Calculated properties

Crystal; Space group; System; Theory; Remark; Result
HfO2/Si(001) stack; -; "O atom (bonded to 3 Hf at 2.06 to 2.15 Å; 3.7 Å from the defect's centre; 2.6 Å into the amorphous HfO2 from the interface) at an O vacancy (charge 0; 4.2 Å into the amorphous HfO2 from the interface) in a stack"; r²SCAN ΔSCF on HSE06 geometries; "atoms' shifts narrowly missed their lab check; one small model of the interface"; O 1s binding energy shift relative to the average inside the defect-free amorphous HfO2 -0.33 eV
Si2N2O; Cmc2_1, No. 36; O–vacancy complex (O_{N}–V_{Si}), charge +1, atom: O with 2 Si at 1.63 to 1.65 Å, part of the defect; DFT-r2SCAN; -; "O Bader charge q (ground state) -1.62 e; defect-induced change in the Bader charge on oxygen 0.02 e"
bare Mo(110) slab; -; "MoCl5 adsorbed on a full inhibitor layer of hexafluoroacetylacetone (enol) (bound by Hhfac → C5HO2F6* + ½ H2; 2.6 per nm²), 1.54 nm² cell, gas at 10 Pa"; transition-state theory on optB88-vdW//r²SCAN+rVV10; "not checked against measurements; the adsorbed precursor has a lower state, perhaps behind a barrier; with estimated vibrations"; lg θeq for molecular adsorption at 400 °C, with no reactions considered -9.2
amorphous GaZnO_x (Ga/Zn = 1/5); -; "O atom (bonded to 1 Ga and 3 Zn; 3.11 Å from the defect) at an O vacancy holding one H (charge +1; as H on metal; the missing O was bonded to 4 Zn; nearest metals Zn at 1.7 Å, Zn at 2.1 Å, Zn at 2.7 Å, Zn at 2.7 Å and Ga at 3.2 Å)"; HSE06 on r²SCAN geometries; "such values missed their lab check; a learned potential made the glass; the sign means little, as η is near 1"; C_Q (e²qQ/h) of ¹⁷O 2.16 MHz
gaseous TaBr4; -; name: tantalum tetrabromide; binary-encounter-Bethe (BEB) theory on Hartree-Fock orbitals with an ωB97M-V threshold; "not checked against measurements; Hartree-Fock's electronic state may differ from DFT's"; "total electron-impact ionization cross section at 50 eV 18.6 Å²; total electron-impact ionization cross section at 70 eV 19.0 Å²; total electron-impact ionization cross section at 100 eV 17.9 Å²; total electron-impact ionization cross section at 200 eV 13.6 Å²; total electron-impact ionization cross section at 500 eV 7.69 Å²; total electron-impact ionization cross section at 1000 eV 4.59 Å²"
rock salt AlN with Dy on 16.7% of the cation sites; -; stress-free, one quasi-random Al40Dy8N48 cell; r²SCAN+rVV10; -; "Al effective coordination number 5.4; average bond length lav of Al 2.046 Å; Dy effective coordination number 5.8; average bond length lav of Dy 2.273 Å; N effective coordination number 5.3; average bond length lav of N 2.069 Å"
C in place of N at the 180° domain wall on (10-10) in wurtzite AlN; -; the zigzag inversion boundary IDB*, charge -1, one defect per 185 Å² of wall; r²SCAN+rVV10; "not checked against measurements; uncorrected for its images' field, which can attract the wall"; "energy of attraction between the defect and the domain wall (negative if they repel) 0.033 eV; absolute difference in defect energy between the two domains 0.000 eV"
interstitial O in amorphous InGaZnO4 of low density (4.75 g/cm³); -; at a site where it rests at charge 0 as a peroxide ion, with O bonded to Ga at 1.91 Å, Zn at 2.03 Å, and O bonded to Ga at 1.89 Å, Zn at 2.20 Å; HSE06 (relaxed in HSE06); "a learned potential made the glass; not checked against measurements, and a related check on crystals missed; the RPA puts such levels lower in energy; one site in one model"; charge-state transition level (-2/0) under the CBM 1.02 eV